DFT results

DFT-r2SCAN gives NaCl a directional harmonic mean hole mass ⟨1/mh*⟩⁻¹ of 1.323 m₀.
DFT-PBEsol predicts that SrSnO3 (space group Cmmm) (on the lattice of SrTiO3) (remark: doubtful) has a directional harmonic mean hole mass ⟨1/mh*⟩⁻¹ of 0.920 m₀.
PBE+D3(BJ) predicts that MoWS₄ (space group P6̄m2) (+2% strain applied along the [112̄0] axis) has a directional harmonic mean hole mass ⟨1/mh*⟩⁻¹ of 0.640 m₀, a strain-induced change in total energy of 4.537 meV atom⁻¹ and a uniaxial stress (tension positive) of 4.230 GPa.
DFT-PBE gives zinc blende SiGe ((001) plane strained biaxially by -0.75%) a directional harmonic mean hole mass ⟨1/mh*⟩⁻¹ of 0.136 m₀, a strain-induced change in total energy of 1.186 meV atom⁻¹ and an average in-plane stress (σxx + σyy)/2 (tensile > 0) of -1.107 GPa.
DFT-r2SCAN gives SnGe₃Se₄ (space group Pm) a directional harmonic mean hole mass ⟨1/mh*⟩⁻¹ of 0.357 m₀.
rev-vdW-DF2 predicts that ScGe₂SbTe₅ (space group P3m1) has a directional harmonic mean hole mass ⟨1/mh*⟩⁻¹ of 0.108 m₀.
DFT-PBEsol gives ZnHg₂MgS₄ (space group P3m1) (remark: doubtful: the gap is so narrow that the bands may be inverted) a directional harmonic mean hole mass ⟨1/mh*⟩⁻¹ of 0.214 m₀.
DFT (LDA) predicts that InGaS2 (space group R3m) (+1% biaxial strain in the (0001) plane) has a directional harmonic mean hole mass ⟨1/mh*⟩⁻¹ of 0.214 m₀, a strain-induced change in total energy of 1.603 meV atom⁻¹ and an average in-plane stress (σxx + σyy)/2 (tensile > 0) of 1.110 GPa.